Simulation summary

| Formula | Symmetry | Method | Mean atomic volume [Å^3/atom] |
|---|---|---|---|
| intermetallic Co6IrNi | P-6m2, no. 187 | PET-OMat-S (machine-learned potential) | 11 |